| crystal | space group | case | method | remark | surface energy σ [J/m²] | experiment |
|---|---|---|---|---|---|---|
| (11-20)-oriented WC-type molybdenum phosphide surface | - | 9.6 Å film | DFT-LDA | - | 2.85 | - |
| SnPtSe4 | Imma | (110) surface, 10.9 Å film | r2SCAN meta-GGA | doubtful: it includes the strain energy of another functional's geometry | 0.48 | - |
| Pt2Ni3 | C2/m | (001) surface, 4.1 Å film | DFT (PBEsol) | - | 2.51 | - |
| (1 0 0)-oriented Ca4AsSbO surface | I4mm | 11.4 Å film | SevenNet-0+D3(BJ) (machine-learned potential) | - | 0.90 | - |
| ZrTaC2 | P4/mmm | (110) surface, 4.6 Å film | DFT-LDA | doubtful: it includes the strain energy of another functional's geometry | 2.17 | - |
| (1 0 0)-oriented Ti2CaSrO6 surface | I-42m | 5.4 Å film | DFT (PBEsol) | - | 0.92 | - |
| M'-YTaO4 | P2/c | (010) surface, 16.3 Å film | MACE-MPA-0 (machine-learned potential) | - | 0.60 | - |
| Co2Ag2Al3 | Cm | (010) surface, 4.3 Å film | PW91 | doubtful: it includes the strain energy of another functional's geometry | 1.72 | - |
| ω-Zr | P6/mmm | (0001) surface, 14.5 Å film | vdW-DF-cx | doubtful: it includes the strain energy of another functional's geometry | 2.46 | Zr (α (hcp), P63/mmc): mean surface energy 1.9 J/m² |
| (0 0 1)-oriented Al9Ir2 surface | P21/c | 4.4 Å film | PET-MAD-S 1.6 (machine-learned potential) | - | 1.73 | - |
| ZrTiO4 | P21/m | (010) surface, 3.6 Å film | WC | doubtful: it includes the strain energy of another functional's geometry | 0.64 | - |
| (1 0 0)-oriented GaIn4Sb5 surface | I-4m2 | 9.3 Å film | r²SCAN+D3(BJ)-ATM | doubtful: it includes the strain energy of another functional's geometry | 0.55 | - |
| PtAuIn4 | R-3m | (11-20) surface, 9.3 Å film | r2SCAN meta-GGA | doubtful: it includes the strain energy of another functional's geometry | 0.87 | - |
| (10-10)-oriented ZrSiC2 surface | P63mc | 11.4 Å film | r2SCAN meta-GGA | - | 1.16 | - |
| MgCdZn2O4 | Amm2 | (010) surface, 7.9 Å film | DFT (PBEsol) | - | 2.44 | - |
| (0001)-oriented dhcp cobalt surface | - | 4.0 Å film | PET-OMat-S (machine-learned potential) | - | 2.07 | Co (Fm-3m): mean surface energy 1.95 J/m² (solid at melting point) |
| FeGe2 (iron digermanide) | I4/mcm | (1 0 1) face, 3.7 Å film | MACE-MPA-0 (machine-learned potential) | not the ground state | 0.96 | - |
| (0 1 0)-oriented AlGa2PAs2 surface | Imm2 | 5.9 Å film | PET-OMAD-S (machine-learned potential) | - | 0.68 | - |
| TiP-type ZrAs | P63/mmc | (11-20) surface, 9.5 Å film | DFT (PBEsol) | - | 1.64 | - |
| tetra-auricupride (CuAu) | - | (1 1 0) face, 10.1 Å film | DFT-LDA | doubtful: it includes the strain energy of another functional's geometry | 1.61 | - |
| MnCo | P-6m2 | (11-20) surface, 7.3 Å film | DFT (PBEsol) | doubtful | 3.29 | - |
| (10-10)-oriented w-aluminum nitride surface | - | 8.1 Å film | PBE+D3(BJ) | doubtful: it includes the strain energy of another functional's geometry | 2.57 | - |
| Hg5Se2Te3 | R3m | (11-20) surface, 6.9 Å film | r²SCAN+D3(BJ) | doubtful: it includes the strain energy of another functional's geometry | 0.27 | - |
| Fe2C (diiron carbide) | Pnnm | (0 0 1) face, 4.2 Å film | CHGNet 0.3.0 (machine-learned potential) | - | 1.93 | - |